{"formula": "Ti₇ZrN₄", "sg": "Amm2, No. 38", "case": "(010)-oriented surface, thickness t = 10.5 Å", "xc": "DFT-r2SCAN", "DOS within ~0.2 eV of E_F [states/eV per atom]": 0.703}